{"compound": "clean AlN(000-1) 2x2, Al adatom model", "system": "neutral B atom on Al's site, 1.00 nm² supercell", "method": "HSE06-D3(BJ)//r2SCAN+rVV10", "remark": "r2SCAN+rVV10 missed its lab check", "segregation energy from the sixth atomic layer to an adatom site, negative if favourable [eV]": -1.76, "ΔE_seg from layer 6 to layer 2, negative when the atom prefers layer 2 [eV]": -0.98, "ΔE_seg (L6 → L4), <0 favourable [eV]": -0.14}
{"compound": "clean Si(111)-2×2 with adatoms", "system": "neutral Bi atom on Si's site, 1.54 nm² cell", "method": "r2SCAN+rVV10", "remark": "this method missed its lab check; the reference's carrier lies at the surface, so it depends on that one's depth", "segregation energy from the sixth atomic layer to an adatom site, negative if favourable [eV]": -2.24, "segregation energy from the sixth atomic layer to the top atomic layer (a site that bears an adatom), negative if favourable [eV]": -1.45, "layer-6-to-top-layer threefold-site segregation energy, negative if favourable [eV]": -2.00, "ΔE_seg from layer 6 to layer 2, negative when the atom prefers layer 2 [eV]": -0.80, "ΔE_seg from layer 6 to layer 3, negative when the atom prefers layer 3 [eV]": -0.48}